Simulation summary

Compound & Symmetry & Case & Method & Result \\
\hline
rhombohedral In3GaSbP3 & R3m, No. 160 & neutral antimony-on-gallium antisite (Sb_{Ga}), 32-atom cell, from the pure elements & PET-MAD-S 1.6 (machine-learned potential) & formation enthalpy 2.12 eV \\
Co2Ni2Cu & R-3m & - & PBEsol & formation energy from the elements 0.05 eV/atom \\